First-principles data

β-Si3N4 (P63/m), started as P63/m | PBE0@PBE | calculated band-gap energy: 6.48 eV; vs experiment: Si3N4 (amorphous): band gap 5.0 eV (stoichiometric)
Ba3CdV2O9 (#164) | SevenNet-0 (machine-learned potential) | stiffness matrix element C44: 42.50 GPa | νH: 0.324 | speed of sound (longitudinal, polycrystalline): 5.363 km s⁻¹ | speed of sound (shear waves, polycrystal): 2.738 km s⁻¹ | Debye temperature from elastic wave velocities: 379.0 K
GaAl2PAs2 (#156), -1.5% [0001] uniaxial strain | GGA-PBE (remark: doubtful) | average high-frequency dielectric constant: 10.19 | long-wavelength refractive index n∞ averaged over polarisation directions: 3.192
cubic indium mononitride | PET-OMAD-S (machine-learned potential) | Voigt–Reuss–Hill shear modulus: 51.67 GPa | Young's modulus (Voigt–Reuss–Hill average): 136.9 GPa | stiffness matrix element C11: 169.7 GPa | stiffness matrix element C12: 110.9 GPa | stiffness matrix element C44: 75.34 GPa